First-principles data

| crystal | system | functional | mixing enthalpy ΔH_mix with respect to Sn2S3Se and Hf2S3Se in the same 2D structure [meV atom⁻¹] |
|---|---|---|---|
| HfSn3S6Se2 | nanosheet | MACE-MPA-0 (machine-learned potential) | 34.35 |